Calculated properties

formula, space group, system, method, defect formation energy [eV]
BaPtIrGe2, I-4m2, "neutral Ir vacancy, 25-atom cell, from the pure elements", MACE-MPA-0 (machine-learned potential), 0.7